Ni adatom on MnP-structured NiSi(011) with Si termination, lowest-energy termination, no surface reconstruction
functional: DFT (r2SCAN)
remark: not checked against measurements; uses lower magnetic states in which it wasn't relaxed
ΔEf^eff vs. stoichiometric bulk at 300 °C: 1.13 eV

Zr adatom on the mixed Al–Zr termination of L1_2-type Zr₃Al(110), lowest-energy termination, no surface reconstruction
functional: DFT-PBEsol
remark: not checked against measurements; its lowest form is Zr on Al's site plus Al adatom; this ideal face wouldn't be stable in equilibrium
ΔEf^eff vs. stoichiometric bulk at 300 °C: 0.26 eV